First-principles data

compound  space group  case  measured  method  remark  result
trigonal thallium aluminum molybdate (TlAlMo2O8)  P-3m1, no. 164  neutral Tl_i, 36-site supercell  -  r2SCAN0  -  calculated largest Eg near the Fermi energy 4.173 eV; calculated occupied-unoccupied gap 0.649 eV; net spin magnetization integrated over the cell 1 μB; maximum site-projected spin moment 0.164 μB
Zr3GeO8  I-42m  Li substituting for Ge, 1 in 4  -  HISS  -  calculated largest Eg near the Fermi energy 3.722 eV; calculated occupied-unoccupied gap 0.300 eV; net spin magnetization integrated over the cell 3 μB; maximum site-projected spin moment 0.606 μB
Ni4Au  C2/m  -  -  GGA-PBEsol  doubtful: it relaxed to a cell whose proportions differ from the given one's by over 8%  mean density of states in a window of roughly ±0.4 eV centred on EF 1.496 states/eV per atom; degree of spin polarisation around EF -61.17 %; arithmetic mean of the Voigt and Reuss shear moduli 73.61 GPa; isotropic Young's modulus in the Voigt–Reuss–Hill (VRH) scheme 197.8 GPa; maximum site-projected spin moment 0.656 μB; Voigt-Reuss-Hill Poisson ratio ν_VRH 0.343
trigonal ZnLiNaTe2  P3m1, no. 156  -  -  MVS  -  directionally averaged hole effective mass (harmonic mean) 0.596 m_0
(100)-oriented tetragonal Ga2Ti2Hf surface  P4/mbm, no. 127  slab thickness = 14.4 Å  -  r2SCAN meta-GGA  -  mean density of states in a window of roughly ±0.2 eV centred on EF 1.061 states/eV per atom
cubic ZnFe4Ti  F-43m, no. 216  neutral Fe_Zn, 24-site supercell  -  GGA-PBEsol  doubtful  mean density of states in a window of roughly ±0.4 eV centred on EF 0.846 states/eV per atom; degree of spin polarisation around EF -4.64 %; net spin magnetization integrated over the cell 25.88 μB; maximum site-projected spin moment 2.799 μB
fcc plutonium dihydride  -  neutral V_H, 24-site supercell  -  GGA-PBEsol  not the ground state  mean density of states in a window of roughly ±0.4 eV centred on EF 1.793 states/eV per atom; degree of spin polarisation around EF 83.76 %; net spin magnetization integrated over the cell 44.25 μB; maximum site-projected spin moment 4.363 μB
(11-20)-oriented rhombohedral Cd4MgS3Se2 surface  R3m, no. 160  slab thickness = 6.3 Å  -  GGA-PBEsol  -  EA 3.98 eV
monoclinic Al6P3As2Sb  Pm, no. 6  Pb_Al (site 6 of 6), 1 out of 12  -  GGA-PBEsol  -  calculated occupied-unoccupied gap 0.000 eV
(100)-oriented orthorhombic MoWC2 surface  Imm2, no. 44  slab thickness = 7.2 Å  -  r2SCAN+rVV10  doubtful  mean density of states in a window of roughly ±0.2 eV centred on EF 0.361 states/eV per atom
monoclinic PdTi8Si2Sb4  C2, no. 5  -  -  rMS-RPBEl  -  mean density of states in a window of roughly ±0.4 eV centred on EF 0.842 states/eV per atom
triclinic Zn7Pt4Ca3  P-1, no. 2  Ta_Ca (18-fold site), 1 out of 6  -  HSE06 hybrid DFT  -  substitutional energy 2.21 eV
rhombohedral Ti8C5  R-3m, no. 166  Ta_Ti (3-fold site), 1 out of 16  -  MACE-MPA-0 (machine-learned potential)  -  substitutional energy 0.31 eV
(001)-oriented rock salt sodium hydride surface  -  slab thickness = 9.6 Å  -  r2SCAN meta-GGA  -  EA 0.64 eV
(110)-oriented tetragonal PtIrSc2 surface  P4/mmm, no. 123  slab thickness = 9.1 Å  -  WC  doubtful  mean density of states in a window of roughly ±0.2 eV centred on EF 0.613 states/eV per atom
monoclinic W5V4  C2/m, no. 12  -  -  GGA-PBEsol  -  elastic Debye temperature θD 355.3 K
monoclinic Sr2Cs2STe2  C2/m, no. 12  -  -  GGA-PBEsol  -  E_form -1.40 eV per atom
Rb3MgH5  I4/mcm  Na substituting for Rb (8-fold site), 1 in 12  -  DFT-LDA  -  calculated largest Eg near the Fermi energy 2.696 eV; calculated occupied-unoccupied gap 2.696 eV
rhombohedral CuCr3TiTe8  R3m, no. 160  -  -  GGA-PBEsol  -  mean density of states in a window of roughly ±0.4 eV centred on EF 0.426 states/eV per atom; degree of spin polarisation around EF 33.96 %; maximum site-projected spin moment 2.791 μB; alloy formation enthalpy from the F-43m parent compounds Ti4CuTe8 and Cr4CuTe8 1.206 meV per atom
(110)-oriented tetragonal Al4Sc5La surface  P4/mmm, no. 123  slab thickness = 9.5 Å  -  HSE06 hybrid DFT  -  calculated bandgap energy 0.00 eV
(001)-oriented monoclinic Pb2SO4F2 surface  C2/c, no. 15  slab thickness = 16.4 Å  -  MACE-MPA-0 (machine-learned potential)  -  surface energy 0.26 J/m2
A15 V3Sb  Pm-3n, no. 223  Ga_Sb, 1 out of 8  -  GGA-PBEsol  -  substitutional energy 0.38 eV
Mn  P63/mmc  (0001) surface, 4.0 Å film  -  GGA-PBEsol  -  surface energy 3.00 J/m2
tetragonal HfY4CN4  I4/m, no. 87  -  -  GAM  -  mean density of states in a window of roughly ±0.4 eV centred on EF 0.134 states/eV per atom; alloy formation enthalpy from the I4/m parent compounds Y4HfN5 and Y4HfC5 -49.65 meV per atom
PbTi3O7  P21/m  -  -  HSE06 hybrid DFT  -  median optical transition energy E_med 7.491 eV
Pb4SnTe5  I4/mmm  (100) surface, 4.5 Å film  Pb0.8Sn0.2Te (alloy, Fm-3m): band gap 0.21 eV (300 K, p-type, electrolyte contact, near-surface region, capacitance-voltage extrapolation)  HSE06 hybrid DFT  -  calculated bandgap energy 1.43 eV
double perovskite strontium aluminum tantalate  Fm-3m, no. 225  Pb_Ta, 1 out of 4  -  DD-RSH-CAM  doubtful: the run may have ended in a false, metastable or unconverged electronic or spin state  calculated occupied-unoccupied gap 0.000 eV; maximum site-projected spin moment 0.083 μB
(100)-oriented tetragonal PtRuTa2 surface  I4/mmm, no. 139  slab thickness = 4.0 Å  -  MS0  -  vacuum work function 4.30 eV
HPbOI  -  P_O in a sheet, 25% P substitution  -  r2SCAN meta-GGA  doubtful  net spin magnetization integrated over the cell 0.167 μB; maximum site-projected spin moment 0.034 μB
tetragonal Pb2SnNiSr  I4mm, no. 107  -  -  r2SCAN meta-GGA  -  mean density of states in a window of roughly ±0.4 eV centred on EF 0.387 states/eV per atom; alloy formation enthalpy from the I4mm parent compounds SrNiPb3 and SrNiSn3 7.407 meV per atom
tetragonal SnZr2HfO8  P-42m, no. 111  -  -  MACE-MPA-0 (machine-learned potential)  -  bulk modulus B 220 GPa
WCr2  P63/mmc  (10-10) surface, 8.2 Å film  -  HISS  -  vacuum work function 4.67 eV